Simulation summary

Formula; Space group; System; Method; Remark; Formation energy per atom [eV per atom]
HfWSi2C4; P3m1, trigonal; P3m1 chemical order, 10% hetero-pairs; HSE06; doubtful: it includes the strain energy of another functional's geometry; 0.09